Crystal  Symmetry  Theory  Bulk elastic modulus [GPa]  experiment
Na2TeI6  P-31m  r2SCAN+rVV10  18  -
Fe12SrCs2O20  Fm-3  r2SCAN+U  78  -
WMn2CoO6  P-1  r2SCAN+U  139  -
Ti2CrGa5  P4/mmm  DFT (PBEsol)  133  -
BeMgTe2  Pna21  r2SCAN+rVV10  48  -
Fe2Mn2Cd3Li5Rb7Se14  C2  r2SCAN+rVV10  26  -
monoclinic arsenic triselenide  P21/c  r2SCAN+D4  19  As2Se3 (amorphous): bulk modulus 14 GPa
Be2SiC2  P-4m2  r2SCAN+rVV10  220  -
Fe2SiO4  R3m  r2SCAN meta-GGA  207  Fe2SiO4 (γ, spinel, Fd-3m): bulk modulus 193 GPa (adiabatic, ultrasonic)
Co4VH5  I4/m  DFT (PBEsol)  250  -
Sc2FeCuO5  P-6m2  r2SCAN+U  172  -
CdTeO2F2  Cmcm  r2SCAN meta-GGA  55  -
Co2MnO5(OH)  P1  r2SCAN meta-GGA  81  -
Fe3BaAsO7  R-3m  r2SCAN+U  59  -
MnNa2P5O15  P21/m  r2SCAN+U  37  -
Be2W2C3  P63/mmc  r2SCAN meta-GGA  315  -
Ru2Ni2La2PbSrO12  P-1  r2SCAN meta-GGA  165  -
IrNi11  P4/nmm  r2SCAN meta-GGA  225  -
calcium carbonate  P21/c  r2SCAN meta-GGA  108  CaCO3 (calcite, R-3c): bulk modulus 74.68 GPa (298 K, adiabatic, Hill average from measured single-crystal stiffnesses, ultrasonic pulse)
Be5CaP4  R3m  r2SCAN meta-GGA  87  -
Mn4SiB2  Cmmm  r2SCAN meta-GGA  118  -
Li2Ti3Bi2Te2  P-3m1  r2SCAN meta-GGA  51  -
Mn4Co4Ni  P-3m1  r2SCAN meta-GGA  138  -
Bi2Ge2O7  Fd-3m  SCAN  197  -